First-principles data

Compound	Space group	Functional	Remark	Result
TiN(001) on HfSiO4(101)	-	r²SCAN+rVV10	this method failed a lab check: a work of adhesion's change between two substrates	work of separation W_sep 1.26 J/m^2; work of adhesion (limited to the metal's work of cohesion) 1.26 J/m^2; Young's contact angle 107 °
tetragonal Cs2HgO2(001)/tetragonal BaTiO3(100) stack	-	r²SCAN+rVV10	-	work of separation W_sep 0.656 J/m^2; minimum distance across the interface d_min 1.82 Å; interface dipole barrier -2.56 eV
orthorhombic nickel monogermanide	-	r2SCAN	-	theoretical E_g 0.00 eV
a-HfO2 with an AlBe overlayer	-	r2SCAN	a learned potential made the glass	work function Φ of the detached electrode 4.11 eV; unrelaxed W_sep 2.79 J/m^2
cubic Al(111)/cubic Na2O(111) stack	-	r²SCAN+rVV10	this method failed a lab check: work of separation	work of separation W_sep 0.667 J/m^2
P42/nmc HfO2(101) on R3m InSe(0001)	-	r²SCAN+rVV10	-	work of separation W_sep 0.356 J/m^2; minimum distance across the interface d_min 3.09 Å; interface dipole barrier 0.346 eV
orthorhombic Ag2BaSnSe4(010)/cubic Ge(111) interface	-	r²SCAN+rVV10 with HSE06 band edges	-	E_v(Ag2BaSnSe4) - E_v(Ge) -0.205 eV; E_c(Ag2BaSnSe4) - E_c(Ge) -0.00357 eV
bilayer with Sb2Te3 on top of GaSe	-	r²SCAN+rVV10 with HSE06 band edges	-	E_c(Sb2Te3) - E_c(GaSe) -1.08 eV
Fd-3m LuIr2(100) on Cmc21 Ca3Ti2O7(100)	-	r²SCAN+rVV10 with HSE06 band edges	this method failed a lab check: a barrier's change between two metals on one substrate	E_c − E_F at the interface 0.350 eV; E_F − E_v at the interface 3.68 eV
Fm-3m Al(111) on Fm-3m Na2Te(111)	-	r²SCAN+rVV10	-	minimum distance across the interface d_min 2.94 Å; interface dipole barrier 1.18 eV
Ia-3 La2O3(110) on F-43m AlP(110)	-	r²SCAN+rVV10 with HSE06 band edges	-	E_v(La2O3) - E_v(AlP) -2.08 eV; E_c(La2O3) - E_c(AlP) 0.567 eV
rhombohedral Ba3As2O8(0001)/hexagonal ZnO(11-20) interface	-	r²SCAN+rVV10 with HSE06 band edges	-	E_v(Ba3As2O8) - E_v(ZnO) -0.518 eV; E_c(Ba3As2O8) - E_c(ZnO) 3.23 eV
Al5Cu2Zr	I4/mmm, tetragonal	r2SCAN	-	mass density 4.88 g cm⁻³; decomposition energy ΔE_d (compound minus competing phases) 19 meV per atom; cohesive energy (E_coh) 4.30 eV per atom; density of states at the Fermi level 0.24 per eV per atom
MgO9Zr4	C2/m, monoclinic	r2SCAN	-	mass density 5.36 g cm⁻³; decomposition energy ΔE_d (compound minus competing phases) 64 meV per atom; cohesive energy (E_coh) 7.14 eV per atom
Pm-3m HoRh(110) on Fm-3m RbCl(100), fit 2	-	r²SCAN+rVV10	this method failed a lab check: work of separation	work of separation W_sep 0.634 J/m^2
I4/mmm In(001) on Pm-3n Nb3Te(100)	-	r²SCAN+rVV10	-	work of separation W_sep 2.39 J/m^2; minimum distance across the interface d_min 2.86 Å; contact potential difference 0.332 eV